Computed values

Calculations on MnHf24Si15 (Imm2) with GGA-PBEsol yield an energy of formation of -0.80 eV/atom.
Calculations on a (110)-oriented ScLiSb surface (P4/nmm) with r2SCAN+rVV10 yield a surface energy of 0.78 J/m2.
Calculations on Zn3Te2Se (Cc) with a learned potential, on slabs that it relaxed and DFT didn't yield a mean surface energy of the equilibrium shape, from slabs that a learned potential relaxed and DFT didn't of 0.47 J/m², a share of the equilibrium shape on its main form of face, from slabs that a learned potential relaxed and DFT didn't of 33 %, a flatness of the equilibrium shape, from slabs that a learned potential relaxed and DFT didn't of 1.002, an elongation of the equilibrium shape, from slabs that a learned potential relaxed and DFT didn't of 1.01 and a sphericity of the equilibrium shape, from slabs that a learned potential relaxed and DFT didn't of 0.90.
With r²SCAN, we obtain for In2GeTe (I-42d) a shear modulus of 21 GPa and a Young's modulus of 54 GPa.
Calculations on a (110)-oriented Cu2GeTe3 surface (Cc) with r²SCAN yield a surface energy of 0.39 J/m2.
Calculations on In2Hf6N (Fm-3m) with r²SCAN yield a net moment of 0.00 μB/atom.
With GGA-PBEsol, we obtain for Ta63HfN64 (Fm-3m) a density of 15.40 g/cm³, an energy above competing phases of 294 meV/atom and a states at Fermi level of 0.39 per eV per atom.
With r2SCAN+rVV10, we obtain for KCaPt6B2 (P6/mmm) a volume of 15.3 Å³/atom.
Calculations on NbAgCs2Se4 (Fddd) with r2SCAN+rVV10 yield a net moment of 0.00 μB/atom.
With r²SCAN, we obtain for the (010) surface of CrB-type ScSi (Cmcm) (remark: on (010), N next to Sc, H to Sc and Si) a barrier to splitting adsorbed NH3 in r2SCAN of 1.09 eV, a barrier to splitting gaseous NH3 in r2SCAN of 0.19 eV and a transition-state energy for splitting NH3 in r2SCAN of 0.188 eV.
With GW (G₀W₀@HSE06), we obtain for PbS2 (P42/nmc) (start: HSE06) a calculated band gap of 0.84 eV.
With the study of adsorption in HSE06 (starting from r2SCAN's structures), we obtain for a (010)-oriented YScO4 surface (Cm) an adsorption energy of F by HSE06 of -0.09 eV.
With r²SCAN, we obtain for Fe7Ge3 (C2/m) a bulk modulus of 142 GPa.
Calculations on the (01-15) surface of Hf4NbN5 (R3m) with r²SCAN yield a surface energy of 2.02 J/m2.
With r²SCAN, we obtain for Al2Cu3 (R-3m) a volume of 12.6 Å³/atom.
Calculations on Zr4NbTe4 (I4/m) with r²SCAN yield a net moment of 0.00 μB/atom.
Calculations on a (111)-oriented L12 Ga3Sc surface with r²SCAN yield an adsorption energy of whole H2O in r2SCAN of -0.73 eV.
Calculations on a neutral Ni monovacancy (VNi) in NiTi4Si (P4/mcc) with r²SCAN yield a change of the net moment by a vacancy of 0.00 μB.
With r²SCAN, we obtain for a (311)-oriented SnCa6O8 surface (Fm-3m) a surface energy of 1.43 J/m2.
Calculations on TlTi3N (Pm-3m) with r²SCAN yield a bulk modulus of 153 GPa.
With r2SCAN+rVV10, we obtain for a (113)-oriented CdNd2Sb4 surface (P-4m2) a work function of 4.34 eV.
Calculations on a (111)-oriented Ti3MgN surface (Pm-3m) with r²SCAN yield a surface energy of 2.16 J/m2.
Calculations on a (112)-oriented Ru2SrBa3O9 surface (C2/c) with r2SCAN+rVV10 yield a surface energy of 1.19 J/m2.
Calculations on SnMgCu2Te4 (I-42m) (carriers: holes) with HSE yield a hole mass in HSE06, in the lightest direction of 0.45 mₑ, a hole mass in HSE06, in the heaviest direction of 0.49 mₑ, an assured density-of-states mass of the holes in HSE06 of 0.67 mₑ, a complexity factor of the holes in HSE06 of 1.7, an assured complexity factor of the holes in HSE06 of 1.7 and a least vertical distance from the holes' band to the next, near its edge, in HSE06 of 0.01 eV.